Calculations on monoclinic Cl5 K2 Tl3 (C2/m) with r2SCAN+rVV10 yield a splitting of the top two valence bands of 0.04 eV.

With r2SCAN+rVV10, we obtain for monoclinic Cs1 Ge1 K1 Se3 (C2/m) a splitting of the top two valence bands of 0.01 eV.

Calculations on Cu3TaSe2S2 (Cmm2) with r²SCAN yield a splitting of the top two valence bands of 0.00 eV.

Calculations on C14H10F6N6 (C2/c) with r2SCAN+rVV10 yield a splitting of the top two valence bands of 0.10 eV.